Simulation summary

elementary step CCCC* → CCC* + C* on Mo3Si(110) with Si termination by rev-vdW-DF2 (remark: not checked against measurements) => reaction energy with each species adsorbed separately 1.02 eV
beta-Si3N4 (0001) with 6.0 OH and 6.0 NH groups per nm², reaction Ru(tmm)(CO)3 → Ru(tmm)(CO)2* + CO (Ru(tmm)(CO)3 = tricarbonyl(trimethylenemethane)ruthenium), 1.50 nm² slab cell, gas phase at 10 Pa by transition-state theory on HSE06-D3(BJ)//r2SCAN+rVV10 (remark: not checked against measurements; the slab has a lower form; with estimated vibrations) => E_A (Arrhenius) for volatile product desorption at 250 °C 0.20 eV, log10(k_des/s⁻¹) of the gaseous product at 250 °C 11.6
amorphous In-Ga oxide (In:Ga = 1:1), O atom (neighbours Ga at 1.86 Å (which has 5 O), Ga at 1.88 Å (6 O), In at 2.07 Å (4 O); 3.52 Å from the defect) at an O vacancy (charge 0; the missing O was bonded to 1 In and 3 Ga; nearest metals In at 1.5 Å, Ga at 1.6 Å, Ga at 2.7 Å, Ga at 2.7 Å and Ga at 3.1 Å) by LAK with a full core hole on r2SCAN geometries (remark: such values missed their lab check; a learned potential made the glass; includes a lasting rearrangement of the glass) => oxygen K-edge absorption threshold shift ΔE relative to the same atom in the absence of the defect 0.20 eV, O K-edge absorption centroid shift relative to the same atom without the defect 0.15 eV
ZrCp(NMe2)3 adsorbed on fluorinated monoclinic HfO2(001), with 7.6 bridging F per nm², coverage 0.95 per nm², intact by r2SCAN+rVV10 (remark: not checked against measurements; one of several forms of this termination; the surface is metastable, as it has a lower form) => ΔE_ads (negative means binding) -2.54 eV
gas-phase dissociative electron attachment e⁻ + ZnCl(NEtMe) → ZnCl + NEtMe⁻ by PBE0-D3(BJ)//ωB97X-D3(BJ) (remark: not checked against measurements) => thermochemical threshold at 0 K 2.24 eV
clean (100)-oriented TiN surface, reaction MoCl5 → MoCl4* + Cl* at a full inhibitor layer of hexafluoroacetylacetone (enol) (bound by Hhfac → C5HO2F6* + ½ H2; 2.8 per nm²), 1.78 nm² of surface per supercell by rev-vdW-DF2//r2SCAN+rVV10 (remark: not checked against measurements; an unconfirmed saddle; the adsorbed precursor is ionized, so this holds only at about one per cell) => surface reaction barrier starting from the adsorbed state 1.41 eV
Ru (P63/mmc), Ag on Ru's site at the prismatic ⟨a⟩ edge dislocation, Burgers vector 1/3⟨11-20⟩, line along [0001], glide plane (1-100), one defect per 8.5 Å of line by PBEsol => distance between Ag and its closest neighboring atom at the core 2.67 Å, net charge of Ag at the dislocation core from Löwdin population analysis 0.47 e, distance from the dislocation core center to the most stable site 1.6 Å, ΔV/V (Voronoi) of its most favorable site in the clean core 21.2 %
gas-phase ion-pair dissociation e⁻ + CFBrI2 → CFI2⁺ + Br⁻ + e⁻ by ωB97M-V//ωB97X-D3(BJ) (remark: not checked against measurements) => thermochemical threshold at 0 K 6.85 eV
cubic Cu (Fm-3m), pair of boron interstitials, supercell of 108 sites, pair distance 3.96 Å, 1 shared host neighbour, each B with 6 neighbouring Cu by RPBE on rescaled r2SCAN geometries (remark: not checked against measurements; the lone B has another site of nearly the same energy; the interaction reaches far, so further shells and periodic images may matter; may not be converged with the k-mesh) => E_bind (> 0 attractive, < 0 repulsive) 0.101 eV
H-terminated Si(111), neutral In atom on Si's site, slab model with a 1.15 nm² lateral cell by r2SCAN+rVV10 (remark: this method missed its lab check) => segregation energy from the eighth atomic layer to the top atomic layer (negative if favourable) 0.05 eV, segregation energy from the eighth atomic layer to the second atomic layer (negative if favourable) -0.02 eV, segregation energy from the eighth atomic layer to the third atomic layer (negative if favourable) -0.16 eV, segregation energy from the eighth atomic layer to the fourth atomic layer (negative if favourable) -0.03 eV, segregation energy from the eighth atomic layer to the top atomic layer, with that site's H gone to the gas as ½ H2 (negative if favourable) -0.08 eV
heavily doped InGaZnO4 (R3m) in which 3.1×10²¹ scandium atoms per cm³ replace 25% of the zinc atoms, crystal with separate Ga and Zn layers, neutral dopants in a periodic supercell, undoped r2SCAN lattice parameters, without SOC by r²SCAN (remark: not checked against measurements; the valence band edge is ill-defined) => E_v(doped) − E_v(undoped) for the lowest sublevel of the split edge -0.989 eV, share of the valence-band-edge spectral weight in the lowest split level 10 %, energy of the second-lowest VBM-derived level in the doped crystal relative to the undoped VBM -0.884 eV, spectral weight w of the second-lowest-lying state split from the VB edge 16 %, shift on doping of the third-lowest level into which the valence band edge splits -0.440 eV, spectral weight of the third-lowest level into which the valence band edge splits 43 %
pristine cobalt (0001) substrate, surface Co atom (bonded to 9 Co, and to F and Cl of the adsorbate; 0.2 Å above the adsorbate-free surface's top heavy atom) beside reacted ClF3 (split into Cl (on Co) and 3 × F (on Co)), coverage 1.19 × 10¹⁴ cm⁻² by r2SCAN ΔSCF on r2SCAN+rVV10 geometries (remark: its lab check passed, but had no case like this; other products may be lower; about the mean of a spin-split line) => Co 2p3/2 core-level shift with respect to the substrate line -0.13 eV, Co 2p3/2 BE shift from the substrate line (initial-state part only) -0.23 eV, final-state component of the Co 2p3/2 CLS (referenced to the substrate line) 0.10 eV